{"formula": "shorted PbZr0.5Ti0.5O3 FeCAP (P4mm phase, (001) orientation) with MoO2-terminated SrMoO3(001) on both sides", "case": "17 cation planes thick, ending in PbO, ordered alloy, cubic perovskite SrMoO3 strained to fit the film, abrupt single-domain model", "xc": "spin-polarized r2SCAN+rVV10 on geometries relaxed without spin", "remark": "the same calculation in HSE06 missed its lab check; sensitive to spin; carriers spilled into the film in r2SCAN+rVV10, so barriers and fields reflect a pinned band edge, not the interface", "electron barrier height for polarization directed away from the interface [eV]": 0.97, "conduction-band offset from the electrode Fermi level (P toward the interface) [eV]": -0.44, "hole SBH at the interface on the tail side of the polarization vector [eV]": 1.85, "hole barrier Φh at the interface with positive bound polarization charge [eV]": 3.26}
{"formula": "aqueous half-reaction [CrF3(H2O)3] + e⁻ ⇌ [CrF3(H2O)2]⁻ + H2O", "xc": "PBE0-D3(BJ)/SMD//B3LYP-D4 with 12 explicit outer waters", "remark": "the method's mean absolute error on like measurements is 0.19 V", "standard reduction potential E° versus the standard hydrogen electrode [V]": -0.77}
{"formula": "O vacancy in monoclinic ZrO2(010) stack with TiN(001) electrodes and 5.5 extra O per nm²", "case": "site in the monoclinic-phase ZrO2 film with 4 Zr bonds, 9.7 Å from the electrode's outermost plane at interface 1, 9.2×10¹³ cm⁻²", "xc": "LAK", "remark": "one site in one model; not checked against measurements", "E_form (EF = electrode Fermi level, μ referenced to molecular O2) [eV]": 6.35, "E_scav of this O onto an interior N site of the electrode, that N pushed towards or into the interface (negative = favourable) [eV]": 5.66, "scavenging energy for moving this site's O into an existing N vacancy in the electrode (negative = favourable) [eV]": 1.62, "ΔE_seg of O from this site to the nearer interface (negative = favourable) [eV]": 4.49}
{"formula": "a-InGaZnO (In:Ga:Zn = 2:1:2)", "case": "O atom (bonded to 1 In, 1 Ga and 1 Zn; to 2 In and 1 Ga without the defect; 2.38 Å from the defect) at an O vacancy (charge +2; the missing O was bonded to 3 In and 1 Zn; nearest metals In at 2.1 Å, Zn at 2.1 Å, In at 2.3 Å, In at 2.7 Å and In at 3.3 Å)", "xc": "r²SCAN", "remark": "such values missed their lab check; a learned potential made the glass; the sign means little, as η is near 1", "¹⁷O quadrupolar coupling constant C_Q [MHz]": 4.62, "EFG asymmetry parameter η": 0.90}
{"formula": "the gas-phase ligand exchange PtCl2(CO)2 + Zn(C2H5)2 → Pt(C2H5)Cl(CO)2 + Zn(C2H5)Cl", "xc": "r2SCAN-D4//ωB97X-D3(BJ)", "remark": "not checked against measurements", "ΔH of reaction at 298 K [kJ mol⁻¹]": -107.3}
{"formula": "F atom loss from gaseous GaF2Br to form GaFBr", "xc": "B2GP-PLYP-D3(BJ)//ωB97X-D3(BJ)", "remark": "not checked against measurements", "bond dissociation energy at 0 K [eV]": 5.13}
{"formula": "InGaZnO4 in the amorphous phase", "case": "O atom (bonded to 2 In and 2 Zn; 3.98 Å from the defect) at an O vacancy (charge +2; the missing O was bonded to 2 In and 2 Zn; nearest metals Zn at 2.2 Å, In at 2.4 Å, In at 2.4 Å, Ga at 3.0 Å and Zn at 3.5 Å)", "xc": "r²SCAN", "remark": "not checked against measurements; a learned potential made the glass; includes a lasting rearrangement of the glass; without the cell's charged background, about 0.2 eV higher per unit of positive charge; with the core hole its sign may differ", "initial-state oxygen 1s core-electron binding energy minus its mean value in the film without defects [eV]": 0.06, "defect-induced initial-state shift in the O 1s binding energy of the same atom [eV]": 0.17}
{"formula": "surface step CoCl2* + Si* → CoCl* + SiCl* on the (0001) face of cobalt", "xc": "rev-vdW-DF2", "remark": "the saddle is only one stage's, and another may be higher; DFT didn't follow the whole path", "stretched Co-Cl bond length in the TS geometry (bond breaking) [Å]": 4.01, "transition-state Cl–Si distance for the bond being formed [Å]": 2.07, "absolute value of the transition-state imaginary frequency, frozen slab [1/cm]": 61, "q_Bader(ads) at the TS [e]": -0.04, "zero-point energy correction to the forward activation energy [eV]": -0.01}
{"formula": "W2N (fcc metal with ordered N in half of its octahedral holes)(001) / bcc Mo(110) junction", "case": "written bottom/top, 3:8 surface unit cells matched, mismatch strain up to 2%, each crystal twisted by 8° from the previous one (close-packed rows)", "xc": "r2SCAN + Landauer transport", "remark": "this method missed its lab check on sharp joins of pure metals; an idealized interface; may not be converged; a lower structure may exist", "AR [fΩ m²]": 3.15, "⟨R⟩ for electrons incident from the bottom W2N [%]": 68.1, "R̄ (incident from top Mo) [%]": 79.8, "Landauer conductance per unit cross-sectional area [×10¹⁵ S/m²]": 0.2351}
{"formula": "ScAl7N8", "sg": "Cm", "case": "Ti_i defect, ordered phase of the alloy, optimal growth conditions for incorporation, Ti chemical potential -0.99 eV relative to its elemental reference", "xc": "r2SCAN with HSE06 band edges", "remark": "a lower state may be missing; the host itself is unstable; the chemical potentials are unsure; not checked against measurements", "E_form at the VBM (q = +2) [eV]": -0.64, "E_form at the VBM (q = +1) [eV]": 3.10, "E_form at the VBM (q = 0) [eV]": 7.80, "E_form at the VBM (q = -1) [eV]": 12.89, "E_form at the VBM (q = -2) [eV]": 18.13, "E_form at the VBM (q = -3) [eV]": 23.33}
{"formula": "an adlayer of Cp on Al/Ir-terminated IrAl(110)", "case": "1.02 nm² cell", "xc": "rev-vdW-DF2", "remark": "lies above a mixture of thinner and denser layers in rev-vdW-DF2", "WF at 2.9 per nm² [eV]": 4.06, "Bader net charge per adsorbed species (mean) at 2.9/nm² [e]": -0.43}
{"formula": "hydroxylated bixbyite In2O3(111), with 3.4 bridging OH per nm²", "case": "reaction O-H* + O-ZnEt* → (O)2Zn* + C2H6 (later ligand exchange; following O-H* + ZnEt2 → O-ZnEt* + C2H6; the grafted Zn is bonded to one O and one OH of the surface), 1.78 nm² cell", "xc": "r2SCAN+rVV10", "remark": "may be largely strain", "difference in zero-point energy between the separated products and the reactant state (products minus reactant) [eV]": -0.01}